Within r2SCAN, a neutral vacancy on the chromium sublattice (VCr) in IrFe4Cr (F-43m, No. 216) (24-atom cell, from the pure elements) (remark: doubtful: it includes the strain energy of another functional's geometry) is found to have a defect formation energy of 1.80 eV.